1. P-decorated bcc Mo Σ11(332)[1-10] symmetric tilt GB, 1.07 solutes per nm² of boundary: RPBE (remark: the same calculation in r2SCAN missed its lab check) lowest segregation energy E_seg,min with respect to the most stable solute site in bulk Mo (negative if bound) -1.32 eV
2. amorphous phase of Si3N4, one He atom, at the bottleneck of one simulation cell, within a ring of 4 Si and 4 N, centered 1.85 Å from the nearest atom of the unperturbed glass, shortest contact He···N 2.02 Å: rev-vdW-DF2 on r2SCAN+rVV10 geometries (remark: not checked against measurements; a learned potential made the glass) overall permeation barrier along the optimal minimum-energy path (MEP) through the glass, referenced to the isolated gas species 2.45 eV, energy barrier for diffusion along the easiest path through the glass (highest point minus lowest-energy site) 2.24 eV
3. 2H-WSe2 in P63/mmc, Ge on W's site, with the pure elements as reservoirs: rev-vdW-DF2 with HSE06 band edges (remark: not checked against measurements) formation energy with the Fermi level at midgap 3.91 eV, favoured charge state with the Fermi energy at the middle of the band gap -1 e
4. bare W(110) vs. amorphous Si3N4 (4.3 nm⁻² NH2, 4.3 nm⁻² NH), initial uptake of Mo(CO)6 after the inhibitor CF3COOH (100 Pa; a full layer wherever it stays), gas-phase precursor at a pressure of 10 Pa: transition-state theory on rev-vdW-DF2//r2SCAN+rVV10 (no better than guessing on published processes) (remark: this method missed its lab check on sticking probabilities; first steps on ideal surfaces, not a film's selectivity; one patch of a glass that a learned potential made; the limits are for a further step that takes 1 s or no time; the slab has a lower form; this approach missed its lab check on selectivity; uptake on Si3N4 may be too high; uptake on W(110) is rough) log10 uptake-rate ratio, W(110) over Si3N4, at 150 °C (lower bound) 0.0, log10 uptake-rate ratio, W(110) over Si3N4, at 250 °C (lower bound) 0.4, log10 uptake-rate ratio, W(110) over Si3N4, at 350 °C (lower bound) 0.7, maximum log10 ratio of uptake rates, W(110) over Si3N4, at 150 °C (upper bound) 12.3, maximum log10 ratio of uptake rates, W(110) over Si3N4, at 250 °C (upper bound) 9.5, maximum log10 ratio of uptake rates, W(110) over Si3N4, at 350 °C (upper bound) 7.6
5. gaseous Ru(allyl)I(CO)3⁺, doublet, cation of: (allyl)tricarbonyliodoruthenium: ωB97X-D3(BJ) stockholder (Hirshfeld) charge on Ru 0.31 e, total Hirshfeld charge of the allyl fragment 0.21 e, stockholder (Hirshfeld) charge on I 0.13 e, lowest CO ligand charge (Hirshfeld) 0.11 e, highest sum of the C and O Hirshfeld charges within one carbonyl ligand 0.13 e, Ru Hirshfeld spin population 0.31
6. amorphous In-Ga-Zn oxide (In:Ga:Zn = 1:1:4), O atom (bonded to 1 In, 1 Ga and 1 Zn at 1.86 to 2.09 Å), defect-free, quenched sample 2: HSE06 on r2SCAN geometries (remark: such values missed their lab check; a learned potential made the glass) nuclear quadrupole coupling constant C_Q of ¹⁷O -4.06 MHz
7. O-site F dopant in amorphous InGaZnO (In/Ga/Zn = 3/2/1), Fermi level at the CB minimum, reservoirs ½F2 and ½O2: HSE (remark: a learned potential made the glass; not checked against measurements) standard deviation of the formation energy over sites, charge state +1 0.28 eV
8. unsupported 12-cation-layer (001) slab cleaved from ferroelectric o-ZrO2 (Pca21), c as the polar axis, unpassivated, surface polarity assigned as cleaved: PBEsol on r2SCAN+rVV10 geometries (remark: not checked against measurements; the film left that phase as it relaxed, and what it became depends on the search) slab energy in excess of the bulk crystal divided by the total area of both surfaces 1.481 J/m², energy above the bulk monoclinic (P21/c) polymorph 257.9 meV per cation, vacuum level difference between the polar faces (positive minus negative) -0.01 eV
9. (CH3)3CNH2 adsorbed on Co(0001): rev-vdW-DF2 (remark: this method missed its lab check) adsorption energy, with more negative values meaning stronger binding -1.14 eV, E_form (ref. CH4(g), NH3(g), H2(g)) 1.46 eV
10. reaction Me-amd* → CH3NC(CH3)NCH2* + H* on Al/Ir-terminated IrAl(110), Me-amd: N,N'-dimethylacetamidinate: harmonic transition-state theory on rev-vdW-DF2 (remark: this method missed its lab check on barriers) log10 of the forward rate coefficient in s⁻¹ at 200 °C 7.1, log10 of the forward rate coefficient in s⁻¹ at 300 °C 8.1, log10 of the forward rate coefficient in s⁻¹ at 400 °C 8.8, log10 of the reverse rate constant in s⁻¹ at 300 °C, per site at unit coverages 3.0
11. C in Fd-3m, cleavage through a sheet of interstitial H in the (111) plane, 18.24 H per nm² or 1 per primitive cell of the plane, neutral cell, cut between atomic planes 1.54 Å apart: HSE06 on r2SCAN geometries (remark: not checked against measurements; the guests by themselves already part the crystal) segregation energy per H atom from the bulk to the relaxed fracture surface (negative for an embrittler) -3.61 eV, relaxed (W_sep − W_sep,pure)/W_sep,pure -99.2 %, relaxed cleavage energy (sum over both faces) 0.086 J/m²
12. HCl* on Si-terminated PtSi(011) (setting with b < a < c): rev-vdW-DF2 Cl–H bond length in the adsorbate 1.31 Å
13. adsorbed H2O on the Ni-terminated (100) surface of δ-Ni2Si (axis convention b < a < c): rev-vdW-DF2 (remark: this method missed its lab check on binding energies) harmonic Gibbs free energy of adsorption at 10 Pa and 200 °C 0.40 eV, harmonic Gibbs free energy of adsorption at 10 Pa and 300 °C 0.60 eV, harmonic Gibbs free energy of adsorption at 10 Pa and 400 °C 0.80 eV
14. InGaZnO4 (amorphous), O atom (bonded to 3 In and 1 Zn; 3.31 Å from the defect) at an O vacancy (charge +2; the missing O was bonded to 2 In and 1 Zn; nearest metals In at 1.9 Å, In at 2.3 Å, Zn at 2.4 Å, Ga at 3.4 Å and Ga at 3.5 Å): r²SCAN (remark: such values missed their lab check; a learned potential made the glass; includes a lasting rearrangement of the glass) nuclear quadrupole coupling constant C_Q of ¹⁷O -0.88 MHz, electric field gradient asymmetry parameter 0.35
15. CN4Si2 in Aea2, In_Si center: r²SCAN Bader charge on In for defect charge state q = -1 1.75 e, Bader charge on In for defect charge state q = -3 0.70 e
16. amorphous In-Ga-Zn oxide (In:Ga:Zn = 3:1:1), O atom (bonded to 3 In; 3.91 Å from the defect) at interstitial H (charge -1; as a hydroxyl; nearest metals In at 2.4 Å, In at 2.5 Å, In at 2.9 Å, Ga at 2.9 Å and Ga at 3.3 Å): r²SCAN (remark: such values missed their lab check; a learned potential made the glass; metals trap two of the electrons, and in HSE06 such forms are almost never as stable as charge +1) nuclear quadrupole coupling constant C_Q of ¹⁷O 4.13 MHz, electric field gradient asymmetry parameter 0.40
17. quartz (O2Si) in P3_221, nearest-neighbor Sn_Si–F_O pair, charge state 0, total spin 1/2, approximate point group C1: HSE total spin-up minus spin-down population of the F atoms 0.00 electrons, total spin-up minus spin-down population of the O atoms 0.48 electrons, total spin-up minus spin-down population of the Si atoms 0.01 electrons, total spin-up minus spin-down population of the Sn atoms 0.50 electrons
18. gaseous C2F5CH=CH2⁺, doublet, cation of: 3,3,4,4,4-pentafluoro-1-butene: ωB97X-D3(BJ) C-H bond distance 1.090 Å, minimum C-C bond length 1.392 Å, longest C–C bond 1.587 Å, shortest distance between bonded carbon and fluorine atoms 1.308 Å, r_max(C–F) 1.338 Å
19. amorphous In-Ga oxide (In:Ga = 1:1), O atom (bonded to 1 In and 2 Ga; 1.72 Å from the defect) at an O vacancy (charge +2; the missing O was bonded to 1 In and 2 Ga; nearest metals Ga at 1.9 Å, In at 2.5 Å, Ga at 2.7 Å, In at 3.4 Å and Ga at 3.5 Å): r²SCAN (remark: such values missed their lab check; a learned potential made the glass; includes a lasting rearrangement of the glass) nuclear quadrupole coupling constant C_Q of ¹⁷O 5.30 MHz, electric field gradient asymmetry parameter 0.47
20. single Na atom on freestanding 1T-ZrS2 monolayer with one S vacancy in the top S layer, landing site for approach from below: r2SCAN+rVV10 (remark: this method missed its lab check) Δz from the sheet mid-plane (positive upward) -3.16 Å
21. a-Al2O3/a-InGa3Zn2O8 stack, Zn atom (bonded to 4 O at 1.87 to 2.26 Å; 2.3 Å from the defect's centre; 0.8 Å into the amorphous InGa3Zn2O8 from the interface) at a Ga vacancy with added 2 H (charge -1; 2.4 Å into the amorphous InGa3Zn2O8 from the interface) in a stack: r2SCAN ΔSCF on HSE06 geometries (remark: atoms' shifts narrowly missed their lab check; one small model of the interface; includes a wider rearrangement of the stack) ΔBE (Zn 2p, same atom, with defect minus without) -0.48 eV
22. polar Pca2_1 HfO2(001) slab between two RhAl(110) electrodes held at the same potential, single-domain film of 8 cation layers, sharp interfaces, RhAl (CsCl structure) strained to the film lattice, P relative to cubic fluorite: LDA on r2SCAN+rVV10 geometries (remark: the same calculation in HSE06 missed its lab check) electron barrier height for polarization directed away from the interface 1.68 eV, electron Schottky barrier height with polarization pointing toward the interface 2.01 eV, Schottky barrier for holes ΦBp (P away from the contact) 2.66 eV, p-type SBH (polarization into the interface) 2.32 eV
23. (2×2)-O_hcp/Ru(0001) at θ_O = 0.25, surface Ru atom (bonded to 9 Ru, and to Cl of the adsorbate; 1.2 Å below the adsorbate-free surface's top heavy atom) beside reacted HCl (split into Cl (on Ru) and H (on Ru)), 0.99 nm⁻² coverage: RPBE ΔSCF on r2SCAN+rVV10 geometries (remark: other products may be lower) Ru 3d5/2 BE (vs. EF, one-point calibration to experiment) 279.63 eV, ruthenium 3d5/2 core-electron binding energy shift (ΔCEBE) from the same level in the substrate -0.37 eV
24. diamond-cubic Ge in Fd-3m, Se_Ge center: DD-RSH-CAM (remark: an unsure finite-size correction; a charge may not be stable; spin-orbit coupling matters here, and is left out; this method missed its lab check) (2+/1+) defect level above the top of the valence band 0.21 eV, (2+/1+) defect level below the bottom of the conduction band 0.51 eV; vs experimental value: Ge (Fd-3m): defect level above the valence band = 0.22 eV (single crystal, for Se, double donor, singly ionised Se+ level, Fermi level spectroscopy), defect level below the conduction band = 268 meV (for Se, double donor, neutral state D0 (0/+), substitutional)
25. AlCo in Pm-3m, free-standing (100) nanofilm (thickness 0.71 nm), 5 atomic planes, top and bottom surfaces terminated by aluminum: r2SCAN on rescaled PBEsol geometries maximum atomic magnetic moment 0.71 μ_B, minimum atomic magnetic moment m_min (negative when opposite to the largest moment) -0.01 μ_B, Σμ_i over all atoms in the 5-atom cell 1.41 μ_B
26. gas-phase reaction cyclo[C(CH(CH3)2)CH2CH2C(CH3)CHCH] → cyclo[C(C(CH3)2)CH2CHC(CH3)CHCH] + H2: transition-state theory on CCSD(T)//PBE0-D3(BJ) with Lindemann falloff (remark: the same calculation in ωB97M-V missed its lab check on main-group rates) base-10 logarithm of the reaction rate constant in s⁻¹ at 300 °C in N2 at 100 Pa -28.6
27. one Al adatom on bare c-TaN(100) (distorted): rev-vdW-DF2 (remark: a soft, vacancy-free slab, unlike the real crystal) nearest N neighbor distance at the minimum-energy binding site 1.99 Å, elevation above the unadsorbed surface's outermost atom at the energetically lowest site 1.47 Å, Bader charge q in the most favorable site 0.43 e, abs(ms) of the adatom from Hirshfeld partitioning, lowest-energy adsorption site 0.00 μ_B
28. Ta(CH3O)5 adsorbed on the CH3-precovered Al-terminated Al3Ta(110) surface (7.5 CH3/nm²), surface cell area 1.86 nm²: RPBE//rev-vdW-DF2 (remark: the same calculation in rev-vdW-DF2 missed its lab check on clean surfaces; an adsorbed state may be short-lived; it binds differently on the clean surface) E_ads − E_ads(clean surface), positive if weaker 1.86 eV
29. coherently strained Os on Pt(100): RPBE (remark: the same calculation in r2SCAN+rVV10 missed its lab check on wetting) formation energy per atom of monolayer 1 relative to the unstrained bulk metal (negative = wetting) 1.28 eV, energy cost per atom of growing monolayer 2 from strain-free bulk metal -0.27 eV, energy cost per atom of growing monolayer 3 from strain-free bulk metal 0.47 eV, difference in surface energy between the 1 ML-covered and clean substrate, film atoms referenced to the bulk metal 2.58 J/m², Eb per atom at 1 ML vs. free atoms (positive = bound) 6.31 eV, burial energy per atom of the first monolayer, below the substrate's top layer -1.14 eV
30. LuNiSn in Pnma, r²SCAN geometry, b < a < c setting: r²SCAN ρλ along the a axis at constant λ 19.5 ×10⁻¹⁶ Ω m², ρ₀λ product along b (constant mean free path approximation) 12.1 ×10⁻¹⁶ Ω m², ρλ along the c axis at constant λ 24.0 ×10⁻¹⁶ Ω m², constant-mean-free-path ρλ (harmonic mean over the three principal axes) 17.1 ×10⁻¹⁶ Ω m²
31. 4H-CSi, Ni_i center, charge-state-specific ground-state geometry: DD-r2SCAN (remark: not checked against measurements) (1+/0) defect level above the top of the valence band 0.81 eV, rate of change with pressure of ET − EV for the (+1/0) level -7 meV/GPa, pressure dependence of the (+1/0) level depth below EC, d(EC − ET)/dP 10 meV/GPa
32. wurtzite-type AlN with yttrium on 8.33% of the cation sites, segregated to every second (0001) plane, monodomain state, Al44Y4N48 cell at its equilibrium lattice parameters: HSE (remark: not checked against measurements) piezoelectric coefficient e33 1.63 C m⁻², piezoelectric coefficient e31 -0.63 C m⁻², piezoelectric coefficient e15 -0.36 C m⁻², piezoelectric stress constant e31,f of a clamped thin film -1.18 C m⁻²